Computed values

* gaseous GeMe3(OSiH3), name: trimethyl(siloxy)germane: binary-encounter-Bethe (BEB) theory on G0W0 levels//ωB97X-D3(BJ) (remark: this method missed its lab check) peak total electron-impact ionization cross section 18.8 Å²